Simulation summary

C substituting for S in chalcopyrite CuInS2 (space group I-42d) (1 in 16) was studied in GGA-PBEsol, where its calculated gap between filled and empty levels equals 0.000 eV.

Neutral antisite Fe on the Al sublattice in AlFeO4 (space group I41md, no. 109) (36-atom supercell) was studied in r2SCANh (remark: not the ground state; doubtful: the result may have an error that comes from the set-up or the analysis), where its calculated gap between filled and empty levels equals 0.000 eV.

Within HSE, As replacing Te (site 5 of 6) in Zn5MgTe6 (space group P3m1, no. 156) (1 in every 18 substituted) is found to have a calculated gap between filled and empty levels of 0.000 eV.

Within r2SCAN0, Li replacing vanadium (4-fold site) in β-divanadium pentoxide (space group P21/m, no. 11) (1 in every 8 substituted) is found to have a calculated gap between filled and empty levels of 1.411 eV, a net spin moment of the cell of 4 μB and a largest spin moment on one atom of 1.542 μB.

Fe replacing Mn in MnBi2PdO6 (space group R3, no. 146) (1 in every 4 substituted) was studied in r2SCAN+rVV10 (remark: not the ground state; doubtful: the cells may be in different spin or electronic states, so their differences needn't come from the stated change), where its calculated gap between filled and empty levels equals 0.000 eV.

Within CAM-B3LYP, Cu replacing Ge in beta-trigermanium tetranitride (space group P63/m, no. 176) (1 in every 18 substituted) is found to have a calculated gap between filled and empty levels of 4.040 eV, a net spin moment of the cell of 3 μB and a largest spin moment on one atom of 0.837 μB.

Mo replacing Ru in AlCuRu (space group F-43m, no. 216) (12.5% Mo-doped) was studied in HSE, where its calculated gap between filled and empty levels equals 0.000 eV.

Within rev-vdW-DF2, neutral antisite S on the Pt sublattice (next to 6 S) in Pt2Sn2S5Se3 (space group P3m1, no. 156) (36-atom supercell) is found to have a calculated gap between filled and empty levels of 0.029 eV.

Within r2SCAN+rVV10, Li replacing Pd in L12 SnPd3 (space group Pm-3m, no. 221) (1 in every 24 substituted) is found to have a calculated gap between filled and empty levels of 0.000 eV.

Within PBEsol+D3, Se substituting for S in Cd3O2S (space group Cc) (1 in 6) is found to have a calculated gap between filled and empty levels of 0.115 eV.

Within r²SCAN, a neutral Ni vacancy in La2YNi (space group Pnma) (32-atom cell) is found to have a calculated gap between filled and empty levels of 0.000 eV.

Within HSE, In replacing Hg in HgLiFrS2 (space group I-4m2, no. 119) (20% In-doped) is found to have a calculated gap between filled and empty levels of 0.000 eV.

Pd replacing Si (site 3 of 3) in 6H-carborundum (1 in every 24 substituted) was studied in HISS, where its calculated gap between filled and empty levels equals 0.052 eV.

Within N12, FeNaK3Cl6 (space group R-3c, no. 167) is found to have a calculated gap between filled and empty levels of 0.000 eV.

Within HSE, SnGeSTe (space group Pm) is found to have a calculated gap between filled and empty levels of 0.117 eV.

Be6Cd2Zn4Te11Br (space group Cm) (middle pair) was studied in r²SCAN, where its calculated gap between filled and empty levels equals 1.131 eV.

Sb replacing Pb (site 2 of 2) in Sn3Pb4Se7 (space group C2/m, no. 12) (1 in every 12 substituted) was studied in HSE, where its calculated gap between filled and empty levels equals 0.000 eV.

Al5Mn (space group P-62m, no. 189) was studied in r2SCAN+rVV10, where its calculated gap between filled and empty levels equals 0.000 eV.

Within HSE, a neutral Sb-on-In antisite (site 2 of 4) in In8P5As2Sb (space group Amm2) (32-atom cell) is found to have a calculated gap between filled and empty levels of 0.000 eV.

I replacing Te (next to 4 Hg) in ZnHg3Se2Te2 (space group Pm, no. 6) (1 in every 8 substituted) was studied in HSE, where its calculated gap between filled and empty levels equals 0.000 eV.

Within HSE, Pb replacing Li (6-fold site) in CoMgLi2F6 (space group R3, no. 146) (1 in every 8 substituted) is found to have a calculated gap between filled and empty levels of 0.120 eV, a net spin moment of the cell of 11 μB and a largest spin moment on one atom of 2.706 μB.

Within GGA-PBEsol, a neutral Sb-on-Ga antisite (site 2 of 2) in In2Ga3As4Sb (space group I-4m2) (30-atom cell) is found to have a calculated gap between filled and empty levels of 0.000 eV.

S replacing As (site 2 of 3) in In5PAs3Sb (space group C2, no. 5) (1 in every 9 substituted) was studied in HSE, where its calculated gap between filled and empty levels equals 0.000 eV.

A neutral Li interstitial in In3Ga5Se6S2 (space group P3m1) (48-atom cell) was studied in rVV10, where its calculated gap between filled and empty levels equals 0.000 eV.

Within BEEF-vdW, Si replacing Sb (site 1 of 3) in BiSn2Sb3Te8 (space group R3m, no. 160) (16.7% Si-doped) is found to have a calculated gap between filled and empty levels of 0.000 eV.

Within HISS, neutral antisite In on the As sublattice (site 4 of 5) in In6As5Sb (space group C2, no. 5) (36-atom supercell) (remark: doubtful: the moment doesn't fit the electron count, so bands are partly filled on this k-mesh) is found to have a calculated gap between filled and empty levels of 0.000 eV, a net spin moment of the cell of 1 μB and a largest spin moment on one atom of 0.137 μB.

Within LDA, the neutral Si vacancy (site 5 of 5) in GeSi3 (space group P-4m2, no. 115) (48-atom supercell) is found to have a calculated gap between filled and empty levels of 0.000 eV.

Within PBE0, As replacing Te (next to 4 Hg) in ZnHg2Mg3Te6 (space group P3m1, no. 156) (1 in every 18 substituted) is found to have a calculated gap between filled and empty levels of 0.000 eV.

Within HSEsol, the neutral Sb vacancy (next to 1 Al and 3 In) in Al2InAs2Sb (space group P3m1, no. 156) (48-atom supercell) is found to have a calculated gap between filled and empty levels of 0.000 eV.

The neutral Al vacancy (site 2 of 2) in Al2B4N5As (space group Cm, no. 8) (24-atom supercell) was studied in HSE, where its calculated gap between filled and empty levels equals 0.000 eV.

Be replacing Al in C54 Al2Ru (1 in every 32 substituted) was studied in GGA-PBEsol, where its calculated gap between filled and empty levels equals 0.000 eV.

Within OFR2, neutral Li in an interstitial position in Al2Ga3N2P3 (space group I-4m2, no. 119) (50-atom supercell) is found to have a calculated gap between filled and empty levels of 0.000 eV.